Computed values

RPBE on rescaled PBEsol geometries gives adsorbed atomic S on the (111) surface of Ag [Fm-3m] (unreconstructed, with the A step (close-packed, with a square microfacet), on the vicinal (557) surface with terraces 14.1 Å wide, one S per 8.6 Å of step, with S in the terrace's middle, in an hcp hollow, bonded to 3 Ag of the terrace) (remark: not checked against measurements; sensitive to the k-mesh) an energy relative to the most stable terrace site of 0.13 eV. r2SCAN+rVV10 on rescaled PBEsol geometries predicts that adsorbed atomic H on the (111) surface of Cu [Fm-3m] (unreconstructed, with the A step (close-packed, with a square microfacet), on the vicinal (557) surface with terraces 12.4 Å wide, one H per 7.6 Å of step, with H in the terrace's middle, in an hcp hollow, bonded to 3 Cu of the terrace) (remark: not checked against measurements) has an energy relative to the most stable terrace site of 0.03 eV. RPBE on rescaled PBEsol geometries gives the O adatom on the (111) surface of Pt [Fm-3m, no. 225] (O adsorbed at the close-packed B step (triangular microfacet) of unreconstructed stepped (332) with 12.8 Å wide terraces, coordinated to 2 edge Pt, one adsorbate every 8.3 Å along the step) (remark: not checked against measurements) an energy relative to the most stable terrace site of -0.17 eV. PBEsol gives the F adatom on the (110) surface of Mo [Im-3m, no. 229] (F adsorbed at the step and coordinated to 2 Mo in the edge row, on unreconstructed stepped (5 4 -1) with 11.5 Å terraces and steps parallel to [1-11], one F every 8.1 Å along the step) (remark: not checked against measurements) an energy relative to the most stable terrace site of -0.66 eV. RPBE on rescaled PBEsol geometries predicts that the O adatom on the (0001) surface of Ru [P6_3/mmc, no. 194] (hcp-site O at the close-packed, square-faceted A step, with 2 O–Ru bond(s) to the step edge and 1 to the terrace, one O every 8.1 Å along the step, on unreconstructed vicinal (01-19) with alternating A and B steps an average of 10.5 Å apart) (remark: not checked against measurements) has an energy relative to the most stable terrace site of -0.03 eV.